First-principles data

With hybrid DFT (HSE06), we obtain for a randomly substituted solid solution of (Bi0.625Ir0.375)2Te3 (No. 166) a calculated bandgap of 0.60 eV. With hybrid DFT (HSE06), we obtain for a randomly substituted solid solution of AgIn0.233Sc0.767O2 (No. 166) a calculated bandgap of 3.11 eV. With hybrid DFT (HSE06), we obtain for a random alloy of Ge0.75Sn0.25Se (Pnma) a calculated bandgap of 1.35 eV. Calculations on a random alloy of Ni0.125Zn0.875TiO3 (R-3) with hybrid DFT (HSE06) yield a calculated bandgap of 4.44 eV. Calculations on KBiHg2Br8 (P-1) with r2SCAN+rVV10 yield a calculated bandgap of 2.36 eV. With hybrid DFT (HSE06), we obtain for a randomly substituted solid solution of Ba0.743Ca0.257F2 (No. 225) a calculated bandgap of 8.39 eV. With DFT (r2SCAN), we obtain for NbO2 (P21/c) a calculated bandgap of 0.41 eV. Experimentally, NbO2 (I41/a) has a band gap of 0.88 eV. With hybrid DFT (HSE06), we obtain for a randomly substituted solid solution of VTiO3 (No. 15) a calculated bandgap of 0.75 eV. Calculations on a randomly substituted solid solution of GdAl0.625Sc0.375O3 (No. 62) with hybrid DFT (HSE06) yield a calculated bandgap of 6.47 eV. Calculations on orthorhombic Sc5SbS4 (No. 71) with DFT (r2SCAN) yield a calculated bandgap of 0.00 eV. With hybrid DFT (HSE06), we obtain for a random alloy of CdGeAs1.5P0.5 (I-42d) a calculated bandgap of 0.81 eV. Calculations on a randomly substituted solid solution of Zn0.629Sn0.371Se (No. 216) with hybrid DFT (HSE06) (remark: The cell didn't keep the structure that is given, since its atoms moved up to 2.2 Å from their sites, so its values are those of a distorted form) yield a calculated bandgap of 1.55 eV. Calculations on a randomly substituted solid solution of Pt0.619W0.381Se2 (No. 164) with hybrid DFT (HSE06) yield a calculated bandgap of 0.44 eV. Calculations on triclinic K4SnO4 (No. 2) with DFT (r2SCAN) yield a calculated bandgap of 2.98 eV. With hybrid DFT (HSE06), we obtain for a randomly substituted solid solution of Ag0.233Cu0.767AlO2 (No. 166) a calculated bandgap of 3.24 eV. Calculations on a randomly substituted solid solution of BaSn0.7Zr0.3(PO4)2 (No. 12) with hybrid DFT (HSE06) yield a calculated bandgap of 6.07 eV. With hybrid DFT (HSE06), we obtain for a randomly substituted solid solution of Sc0.875Y0.125AlO3 (No. 62) a calculated bandgap of 6.56 eV. With hybrid DFT (HSE06), we obtain for a random alloy of Sr0.371Ba0.629O2 (I4/mmm) a calculated bandgap of 4.27 eV. Calculations on a randomly substituted solid solution of Hf0.25Zr0.75O2 (No. 61) with hybrid DFT (HSE06) yield a calculated bandgap of 5.47 eV. Calculations on a randomly substituted solid solution of ZnCdTe (Zn content 62.5%) (No. 186) with hybrid DFT (HSE06) yield a calculated bandgap of 1.99 eV. With hybrid DFT (HSE06), we obtain for a random alloy of In0.369Al0.631P (F-43m) a calculated bandgap of 2.30 eV. Calculations on a randomly substituted solid solution of Sc2Ge0.5Si1.5O7 (No. 12) with hybrid DFT (HSE06) yield a calculated bandgap of 6.41 eV. Calculations on a randomly substituted solid solution of Sr0.5Ba0.5Bi2Ta2O9 (No. 139) with hybrid DFT (HSE06) (remark: The cell didn't keep the structure that is given, since the atoms of one kind of site moved 0.47 Å together, so its values are those of a distorted form) yield a calculated bandgap of 3.71 eV. Calculations on a randomly substituted solid solution of ZnSn0.875Si0.125P2 (No. 122) with hybrid DFT (HSE06) yield a calculated bandgap of 1.85 eV. Calculations on hexagonal Co2Ta9S6 (No. 189) with DFT (r2SCAN) yield a calculated bandgap of 0.00 eV. Calculations on a randomly substituted solid solution of CdMgSe (Cd content 48.6%) (No. 216) with hybrid DFT (HSE06) yield a calculated bandgap of 2.50 eV. With hybrid DFT (HSE06), we obtain for a randomly substituted solid solution of CdMgTe (Cd content 88.6%) (No. 216) a calculated bandgap of 1.76 eV. With hybrid DFT (HSE06), we obtain for a randomly substituted solid solution of LuBiRu2O7 (No. 227) a calculated bandgap of 1.20 eV. With hybrid DFT (HSE06), we obtain for a randomly substituted solid solution of Al0.867Ru0.133As (No. 216) a calculated bandgap of 0.50 eV. Calculations on a randomly substituted solid solution of CdGe(As0.625P0.375)2 (No. 122) with hybrid DFT (HSE06) yield a calculated bandgap of 0.94 eV. Calculations on a randomly substituted solid solution of Gd0.375Bi0.625VO4 (No. 141) with hybrid DFT (HSE06) yield a calculated bandgap of 4.13 eV. Calculations on orthorhombic ScSeBr (No. 59) with r2SCAN+rVV10 yield a calculated bandgap of 1.78 eV.